DFT results

* KInP (P-1): DD-RSH-CAM calculated energy band gap 1.28 eV
* TiVCoAl (F-43m), (110) surface, 10.5 Å film: LDA (remark: doubtful: it includes the strain energy of another functional's geometry) E<sub>surf</sub> 2.45 J/m²
* tetragonal Ge<sub>2</sub>NY<sub>4</sub> (I4/mmm, No. 139), (001) slab, 7.5 Å thick film: SevenNet-0 (machine-learned potential) E<sub>surf</sub> 0.62 J/m²
* cubic BMg<sub>2</sub>Pd<sub>6</sub> (Fm-3m, No. 225): PBEsol cell volume per atom 14.3 Å³/atom
* rhombohedral Fe<sub>3</sub>Ge<sub>2</sub> (R-3m, No. 166), (10-11) slab, 12.5 Å thick film: MACE-MPA-0 (machine-learned potential) E<sub>surf</sub> 1.33 J/m²
* monoclinic As<sub>3</sub>Ga<sub>2</sub>In (C2, No. 5), (100) slab, 12.3 Å thick film: HSE06 calculated minimum vertical band gap 1.436 eV
* Mg4TiIn (Amm2): AM05 average DOS within approximately ±0.4 eV of the Fermi level 0.840 states/eV per atom, spin polarization near the Fermi level 10.17 %, largest single-site spin moment (m<sub>max</sub>) 0.940 Bohr magnetons
* cubic Co<sub>4</sub>Ga<sub>4</sub>Hf<sub>4</sub>Ir<sub>3</sub>Rh (P-43m, No. 215): PET-OMat-S (machine-learned potential) formation energy per atom -0.65 eV atom⁻¹
* monoclinic Al<sub>6</sub>AsSb<sub>5</sub> (C2, No. 5), (100) slab, 12.9 Å thick film: mBEEF CBM depth below vacuum 4.29 eV
* hexagonal GeHfIr (P6<sub>3</sub>mc, No. 186), (11-20) slab, 10.6 Å thick film: PBEsol (remark: doubtful: the cells may differ in a second way, such as a distortion that only some of them made, so their differences needn't come from the stated change) work function Φ 4.45 eV
* triclinic ordered Mg<sub>0.25</sub>Hg<sub>0.75</sub>Se<sub>0.25</sub>Te<sub>0.75</sub> (P1, No. 1): r²SCAN cell volume per atom 33.6 Å³/atom
* monoclinic LaScSe<sub>4</sub>Tl<sub>2</sub> (P2/m, No. 10), point defect Sn<sub>Sc</sub>, substituted fraction x = 1/4: PET-OMAD-S (machine-learned potential) substitution energy E<sub>sub</sub> 3.14 eV
* monoclinic ordered Zr<sub>0.5</sub>Ti<sub>0.5</sub>SnS<sub>4</sub> (P2/m, No. 10), point defect Br<sub>S</sub> (next to 2 Sn and 1 Ti), substituted fraction x = 1/16: vdW-DF average DOS within approximately ±0.4 eV of the Fermi level 0.165 states/eV per atom
* In2Si2TeS5, sheet: r²SCAN CBM effective mass 0.60 m_0
* RhPd5 (P4/mmm), (101) surface, 5.3 Å film: r²SCAN work function Φ 5.01 eV
* In8Te4Se3S (Pm), neutral Te vacancy (site 1 of 4), 32-atom cell: r2SCANh calculated widest band gap in the vicinity of the Fermi level 0.723 eV, calculated E<sub>LUMO</sub> − E<sub>HOMO</sub> 0.723 eV
* rhombohedral SeSiY<sub>2</sub> (R-3m, No. 166), (10-10) slab, 3.5 Å thick film: HSE06 work function Φ 3.98 eV
* monoclinic ordered InTe<sub>0.125</sub>S<sub>0.25</sub>Se<sub>0.625</sub> (Pm, No. 6): r2SCAN+D4 formation energy per atom -0.66 eV atom⁻¹
* CoO<sub>2</sub>Pd delafossite, point defect Fe<sub>Pd</sub>, substituted fraction x = 1/7: r²SCAN (remark: doubtful: the run may have ended in a false, metastable or unconverged electronic or spin state) average distance from the dopant site to its 2 nearest neighbors 1.932 Å, volume change per atom -0.277 %
* monoclinic ordered Sn<sub>0.5</sub>Ge<sub>6.5</sub>C (Cm, No. 8), neutral point defect V<sub>Ge</sub> (site 10 of 13), 48-atom host supercell: HISS average DOS within approximately ±0.4 eV of the Fermi level 0.103 states/eV per atom
* Ta2NbP (Cmcm): HSE06 calculated energy band gap 0.00 eV
* orthorhombic FeLuO<sub>3</sub> (Pnma, No. 62), (100) slab, 8.3 Å thick film: PBEsol average DOS within approximately ±0.2 eV of the Fermi level 0.448 states/eV per atom, spin polarization near the Fermi level -70.72 %
* cubic BaBi<sub>4</sub>In (F-43m, No. 216): HSE06 compression modulus 40 GPa
* tetragonal Cd<sub>2</sub>GaLiSe<sub>4</sub> (I-4, No. 82), point defect Na<sub>Li</sub>, substituted fraction x = 1/4: optB88-vdW (remark: doubtful: it includes the strain energy of another functional's geometry) substitution energy E<sub>sub</sub> 0.66 eV